DFT results

CsK2Pd4Sn2 (space group Fmm2); PBEsol; density ρ: 4.58 g/cc; energy relative to competing phases: 49 meV atom⁻¹; electronic DOS g(E_F): 0.63 per eV per atom